Al$_2$Pd$_9$Ti (space group P4/mmm) was studied in r²SCAN, where its wavelength at the reflectance minimum equals 420 nm and its reflectivity at the dip equals 58 %.
AuSbOSe (space group P2$_1$) was studied in r²SCAN, where its number of 2p electrons per oxygen atom in filled states equals 5.0, its barycentre of the filled part of the O 2p band referenced to the valence band edge E$_v$ equals -4.35 eV, its number of 4p electrons per selenium atom in filled states equals 4.5 and its barycentre of the filled part of the Se 4p band referenced to the valence band edge E$_v$ equals -2.83 eV.
InKSiSe$_2$S (space group C2/m) was studied in r2SCAN+rVV10, where its atomic volume equals 28 Å3/atom.
Within r²SCAN, PtRh$_2$Sc$_4$ (space group R$\bar{3}$m) is found to have an interband ε$_2$ at 3 eV of 8.5 and an interband ε$_2$ at 5 eV of 12.
Ag$_5$F$_6$ (space group C2/m) was studied in r²SCAN, where its average net Bader charge per Ag atom equals 0.86 e and its average net Bader charge per F atom equals -0.71 e.
Within r²SCAN, CuNi$_2$Sc (space group I4/mmm) is found to have an interband ε$_2$ at 3 eV of 11 and an interband ε$_2$ at 5 eV of 8.7.
zircon-type PaSiO$_4$ was studied in r²SCAN, where its in-plane (ab) electron effective mass equals 21 m_e and its m$_e$* along c equals 6.0 m_e.
Within r²SCAN, Au$_3$Pd$_4$Mn (space group I4/mmm) (remark: metallic, and in good metals electrons carry most of the heat) is found to have a PBEsol Wiedemann-Franz electronic thermal conductivity κ$_{el}$ at 300 K of 180 W m-1 K-1, a B/G of 3.59, a longitudinal wave speed c$_L$ of 3.98 km s⁻¹, a transverse acoustic velocity of 1.79 km s⁻¹, a mean sound velocity v$_m$ of 2.02 km s⁻¹, a θ$_D$ of 240 K and a glass limit of κ$_{lat}$ of 0.67 W m-1 K-1.
ZnAu$_2$Cu (space group P4/mmm) was studied in r²SCAN, where its 450 nm reflectance equals 51 %, its 550 nm reflectance equals 75 %, its 633 nm reflectance equals 91 % and its 650 nm reflectance equals 92 %.
CoTaGe (space group Pnma) was studied in r²SCAN, where its DOS at the Fermi level (SOC included) equals 0.23 per eV per atom.
Within r2SCAN+U, U$_3$MnK$_2$O$_{11}$ (space group R$\bar{3}$c) is found to have a number of 3p electrons per potassium atom in filled states of 6.0, a barycentre of the filled part of the K 3p band referenced to the valence band edge E$_v$ of -12.03 eV, a number of 3d electrons per manganese atom in filled states of 5.1, a barycentre of the filled part of the Mn 3d band referenced to the valence band edge E$_v$ of -2.15 eV, a number of 6d electrons per uranium atom in filled states of 1.7 and a barycentre of the filled part of the U 6d band referenced to the valence band edge E$_v$ of -3.86 eV.
Mo$_2$Dy$_2$O$_7$ (space group I4$_1$/a) was studied in r2SCAN+U shifted to the HSE06 gap, where its RI (long-wavelength limit) equals 2.37, its optical dielectric constant equals 5.63, its refractive index n (λ = 589 nm) equals 2.30, its Δn (long-wavelength limit) equals 0.006, its Δn(589 nm) equals 0.029 and its energy at which direct absorption first reaches 1 per micrometre equals 1.46 eV.
C$_7$H$_4$AgNO$_2$S$_2$ (space group P2$_1$/c) was studied in r2SCAN+rVV10, where its B/G equals 2.81, its longitudinal wave speed c$_L$ equals 3.19 km s⁻¹, its transverse acoustic velocity equals 1.57 km s⁻¹, its mean sound velocity v$_m$ equals 1.76 km s⁻¹, its θ$_D$ equals 230 K and its glass limit of κ$_{lat}$ equals 0.68 W m-1 K-1.
Within r²SCAN, Ca3NTe (space group Pm-3m) is found to have a Ca 3d partial density of states at the Fermi level per eV per Ca atom of 0.36, a N 2p partial density of states at the Fermi level per eV per N atom of 0.010, a Te 5s partial density of states at the Fermi level per eV per Te atom of 0.060 and a Te 5p partial density of states at the Fermi level per eV per Te atom of 0.039.
Ba$_2$LiSi$_3$ (space group Fddd) was studied in r²SCAN, where its effective mass of electrons equals 0.70 m_e.
Within HSE, PdCuTeO$_6$ (space group C2/c) is found to have a theoretical lowest direct bandgap of 2.75 eV and a theoretical band gap in the presence of spin-orbit coupling of 2.66 eV.
Within r2SCAN+rVV10, La4PNSe2 (space group P2/m) is found to have a L* (CIELAB colour) of 50, an a* of -10, a b* (CIELAB color) of -13 and a CIELAB chroma C* of 16.
Within r²SCAN, CrMo$_3$Hf$_2$ (space group R$\bar{3}$m) is found to have an E$_f$ of -0.1 eV per atom.
ZnSr$_2$P (space group Amm2) was studied in r2SCAN+rVV10, where its main component V$_{zz}$ of the EFG tensor at Zn equals 2.02 ×10²¹ V/m², its Zn quadrupolar asymmetry parameter η$_Q$ equals 0.81, its Zn quadrupolar coupling constant C$_Q$ (absolute value) equals 5.95 MHz, its highest nuclear quadrupole resonance frequency of zinc equals 1.62 MHz, its main component V$_{zz}$ of the EFG tensor at P equals -3.24 ×10²¹ V/m² and its P quadrupolar asymmetry parameter η$_Q$ equals 0.50.
Within r²SCAN, Ga$_5$Mn$_2$Ta (space group I4/mmm) is found to have a G of 63.1 GPa, a Young's modulus of 160 GPa, a Poisson coefficient of 0.27, a D$_{calc}$ of 9.03 g/cm³, a bulk modulus of 112 GPa and a universal elastic anisotropy index of 0.43.
Ti$_2$AsTe$_6$ (space group C2/m) was studied in r2SCAN+rVV10, where its interband ε$_2$ at 0.5 eV equals 26, its interband ε$_2$ at 0.75 eV equals 38, its interband ε$_2$ at 1 eV equals 28, its interband ε$_2$ at 1.25 eV equals 16, its interband ε$_2$ at 1.5 eV equals 12 and its interband ε$_2$ at 2 eV equals 9.3.
Within r2SCAN+U, PuNaK$_2$F$_6$ (space group P2$_1$/c) is found to have an E$_f$ of -3.4 eV per atom.
PtYLa (space group P4/nmm) was studied in r²SCAN, where its interband ε$_2$ at 0.5 eV equals 30, its interband ε$_2$ at 0.75 eV equals 12, its interband ε$_2$ at 1 eV equals 13, its interband ε$_2$ at 1.25 eV equals 18, its interband ε$_2$ at 1.5 eV equals 21 and its interband ε$_2$ at 2 eV equals 17.
Within r²SCAN, BaIrAl4 (space group Pmma) is found to have an unscreened plasma frequency of 3.44 eV, an rms electron group velocity at E$_F$ of 5.31 ×10⁵ m/s, a bulk resistivity × electron mean free path of 23.3 ×10⁻¹⁶ Ω m², a smallest principal plasma frequency of 2.99 eV, a ħω_p (max) of 4.03 eV and a ρλ product along the best axis of 18.2 ×10⁻¹⁶ Ω m².